DFT results

Compound & System & Theory & Remark & Result \\
\hline
one boron atom incorporated on the nickel sublattice of NiSi at 0.5 Å below the Ni/Si-terminated (111) face & unit cell with b < a < c, B leaves the site during geometry optimization & rev-vdW-DF2 & this method missed its lab check on pure metals & reaction energy for substituting B for Ni, consuming BH$_3$(g) and releasing 3/2 H$_2$(g) and ferromagnetic Ni(s) 0.73 eV; ΔE$_{seg}$ (this site minus the equivalent site at 4.0 Å depth) -0.72 eV \\
Mn in place of one Cu atom in the top plane of the Cu(111) surface & - & RPBE on rescaled rev-vdW-DF2 geometries & the same calculation in rev-vdW-DF2 missed its lab check on pure metals & substitution energy relative to an isolated Mn atom and bulk Cu -2.91 eV; ΔE$_{seg}$ (this site minus the equivalent site at 4.1 Å depth) 0.05 eV \\
substitutional Nb at the Ti site 1.8 Å below the Si-terminated C54-TiSi$_2$(111) surface & a < b < c setting & BEEF-vdW on rescaled rev-vdW-DF2 geometries & the same calculation in rev-vdW-DF2 missed its lab check on pure metals; the clean surface is partly reconstructed & substitution energy E$_{sub}$ (Nb on the Ti site, elemental solid reference states) 0.13 eV \\
B in place of one Si atom 4.4 Å below the Co/Si-terminated CoSi(100) surface & - & RPBE on rescaled rev-vdW-DF2 geometries & the same calculation in rev-vdW-DF2 missed its lab check on pure metals; the clean slab may be magnetic & ΔE for host + BH$_3$(g) → host with B in place of one Si + 3/2 H$_2$(g) + Si(s) 0.68 eV \\
one carbon atom incorporated on the aluminum sublattice in the outermost plane of the aluminum-terminated (100) face of RuAl & C moves off-site on relaxation & r²SCAN+rVV10 on rescaled rev-vdW-DF2 geometries & the same calculation in rev-vdW-DF2 missed its lab check on pure metals & substitution energy E$_{subst}$ with CH$_4$ gas minus 2 H$_2$ as the C source and solid Al as the Al sink 3.08 eV; ΔE$_{seg}$ (this site minus the equivalent site at 5.8 Å depth) -2.18 eV \\
C substituting for one Ru atom in the first layer of the Ru(0001) surface & C moves off-site on relaxation & RPBE on rescaled rev-vdW-DF2 geometries & the same calculation in rev-vdW-DF2 missed its lab check on pure metals; metastable, as the impurity lies lower away from the site & substitution energy E$_{subst}$ with CH$_4$ gas minus 2 H$_2$ as the C source and solid Ru as the Ru sink 3.34 eV; ΔE$_{seg}$ (this site minus the equivalent site at 4.2 Å depth) -1.30 eV \\
one Cu atom filling a monovacancy 5.2 Å beneath the Mo(111) surface & - & RPBE on rescaled rev-vdW-DF2 geometries & the same calculation in rev-vdW-DF2 missed its lab check on pure metals; run without spin, though it may be magnetic & substitution energy E$_{sub}$ (Cu on the Mo site, elemental solid reference states) 1.35 eV \\
N_Si defect 2.1 Å beneath the Sc-terminated (010) surface of ScSi & axes c < a < b & r²SCAN+rVV10 on rescaled rev-vdW-DF2 geometries & the same calculation in rev-vdW-DF2 missed its lab check on pure metals; run without spin, though it may be magnetic & ΔE for host + NH$_3$(g) → host with N in place of one Si + 3/2 H$_2$(g) + Si(s) 1.36 eV; ΔE$_{seg}$ (this site minus the equivalent site at 5.4 Å depth) -0.41 eV \\